Calculated properties

With DFT (LDA), we obtain for a neutral W vacancy defect (Va_W) (next to 5 S and 1 Se) in W2V2S7Se in Cm, No. 8 (24-atom simulation cell) a density of states within about 0.4 eV of the Fermi level of 0.548 states/eV per atom, a spin polarisation near the Fermi level of -2.87 %, a net spin moment of the cell of 1.386 μB and a largest spin moment on one atom of 0.329 μB.

Calculations on substitutional Ru on the Ir site (RuIr) in TiTaIr2Co4 in P4mm, No. 99 (1 out of 8) with hybrid DFT (HSE06) yield a density of states within about 0.4 eV of the Fermi level of 0.340 states/eV per atom.

Calculations on a neutral La vacancy in La2Ni9Si in Cmmm (36-atom cell) with DFT (r2SCAN) yield a density of states within about 0.4 eV of the Fermi level of 1.049 states/eV per atom.

Calculations on La6GeP2Te3 in P-1 with r²SCAN+SOC yield a density of states within about 0.4 eV of the Fermi level of 0.370 states/eV per atom.

Calculations on V3Cr3W2 in C2 with DFT (r2SCAN) yield a density of states within about 0.4 eV of the Fermi level of 0.713 states/eV per atom and an energy of mixing from V3W and Cr3W in the Immm structure of -62.59 meV/atom.

With hybrid DFT (HSE06), we obtain for a neutral Co-on-S antisite (CoS) (3-fold site) in Co4InS8 in F-43m, No. 216 (26-atom simulation cell) a density of states within about 0.4 eV of the Fermi level of 0.209 states/eV per atom, a spin polarisation near the Fermi level of 24.12 %, a net spin moment of the cell of 1.076 μB and a largest spin moment on one atom of 2.145 μB.

With r²SCAN+rVV10, we obtain for AuAgSn4 in C2/m, No. 12 a density of states within about 0.4 eV of the Fermi level of 0.404 states/eV per atom.

With DFT-PBEsol, we obtain for substitutional Cd on the Cu site (CdCu) (site 1 of 2) in AgCu2O4 in P-1, No. 2 (12.5% Cd substitution) a density of states within about 0.4 eV of the Fermi level of 0.381 states/eV per atom.

Calculations on V substituting for Cr in Cr2Rh in Fd-3m (1 in 16) with HSE12s yield a density of states within about 0.4 eV of the Fermi level of 0.382 states/eV per atom.

Calculations on substitutional Te on the P site (TeP) in AgCu5P in P4/mmm, No. 123 (1 out of 4) with DFT (LDA) yield a density of states within about 0.4 eV of the Fermi level of 0.331 states/eV per atom.

With DFT (r2SCAN), we obtain for substitutional Os on the Ru site (OsRu) (site 2 of 2) in RuCu3O6 in R-3, No. 148 (1 out of 4) (remark: doubtful: the cells may be in different spin or electronic states, so their differences needn't come from the stated change) a density of states within about 0.4 eV of the Fermi level of 0.343 states/eV per atom, a spin polarisation near the Fermi level of 26.57 %, a net spin moment of the cell of 4.015 μB and a largest spin moment on one atom of 1.415 μB.

Calculations on Sc6O5 in C2/m, No. 12 with DFT-PBEsol yield a density of states within about 0.4 eV of the Fermi level of 0.459 states/eV per atom, a shear modulus (Hill average) of 92.80 GPa, a Young's modulus (Hill average) of 234.8 GPa, a highest zone-centre vibration of the computed cell of 480.2 cm⁻¹, a Poisson's ratio (Hill average) of 0.265 and a longitudinal speed of sound in a polycrystal of 8.065 km/s.

Calculations on La3NPBi in P21/m with DFT (r2SCAN) yield a density of states within about 0.4 eV of the Fermi level of 0.101 states/eV per atom.

Calculations on substitutional Au on the Mg site (AuMg) (13-fold site) in Mg6RhAg in C2/m, No. 12 (1 out of 24) with DFT (r2SCAN) yield a density of states within about 0.4 eV of the Fermi level of 0.337 states/eV per atom.

With DFT (r2SCAN), we obtain for a neutral Pt vacancy in Mn3PtN in P-4m2 (40-atom cell) a density of states within about 0.4 eV of the Fermi level of 0.420 states/eV per atom, a spin polarisation near the Fermi level of -2.02 %, a net spin moment of the cell of 0.487 μB and a largest spin moment on one atom of 3.511 μB.

With EV93, we obtain for substitutional Bi on the Ge site (BiGe) in Nb2Mn3Ge in P6_3/mmc, No. 194 (25% Bi substitution) a density of states within about 0.4 eV of the Fermi level of 0.948 states/eV per atom, a spin polarisation near the Fermi level of 44.71 %, a net spin moment of the cell of 13.43 μB and a largest spin moment on one atom of 1.451 μB.